DFT results

1. α-alumina (No. 167), C_O-Y_Al associate, charge +3, spin 1/2, about C1 symmetry, nucleus: O with 1 C at 1.40 Å and 3 Al at 1.94 to 2.11 Å, 1.4 Å from the atom with the most spin: HSE06 hybrid DFT p-projected spin magnetization within the atom's PAW sphere 0.059 electrons
2. m-hafnium oxide, vanadium replacing hafnium, charge -2, spin 3/2, about C1 symmetry, nucleus: O with 2 Hf at 1.96 to 2.06 Å and 1 V at 2.04 Å, 2.04 Å from the atom with the most spin: HSE06 hybrid DFT p-projected spin magnetization within the atom's PAW sphere -0.003 electrons
3. wurtzite aluminum nitride, Hf_Al-Va_Al associate, charge 0, spin 1, about Cs symmetry, nucleus: N with 3 Al at 1.87 to 1.89 Å, with the most spin, mean of 2 alike: HSE06 hybrid DFT p-projected spin magnetization within the atom's PAW sphere 0.524 electrons
4. baddeleyite (zirconia), point defect Ni_Zr, charge -1, spin 1/2, about C1 symmetry, nucleus: O with 3 Zr at 2.13 to 2.39 Å and 1 Ni at 2.19 Å, 2.19 Å from the atom with the most spin: HSE06 hybrid DFT p-projected spin magnetization within the atom's PAW sphere -0.013 electrons